WMoIrRh [#47], V_W (q = 0) defect, 32-atom host supercell, chemical potentials taken from the elemental phases by PET-OMat-S (machine-learned potential) → formation energy 2.7 eV
HfRh2Zn [#225], V_Zn (q = 0) defect, 32-atom host supercell, chemical potentials taken from the elemental phases by r²SCAN → formation energy 2.5 eV
Ti2FeIr [#225], Ti_Fe (q = 0) defect, 32-atom host supercell, chemical potentials taken from the elemental phases by GGA-PBEsol → formation energy 0.3 eV
β-NaN3, V_Na (q = 0) defect, 32-atom simulation cell, N-rich chemical potentials by MACE-MPA-0 (machine-learned potential) → formation energy 1.3 eV
Ca3Pd4Al4 [#121], Al_Pd (q = 0) defect, 33-atom host supercell, chemical potentials taken from the elemental phases by SCAN+rVV10 (remark: doubtful: it includes the strain energy of another functional's geometry) → formation energy 1.7 eV
Fe3Ir13 [#38], V_Ir (q = 0) defect (site 2 of 7), 32-atom simulation cell, Ir-rich chemical potentials by r²SCAN → formation energy 2.1 eV
Ba2ScZrO6 [Fm-3m], neutral Ba interstitial, 30-atom cell, from the pure elements by r²SCAN+rVV10 → formation energy 2.1 eV
HfPt4S2Se8 [P-3m1], neutral Se vacancy (site 4 of 4), 45-atom cell, from the pure elements by PET-OMat-S+D3(BJ) (machine-learned potential) → formation energy 2.1 eV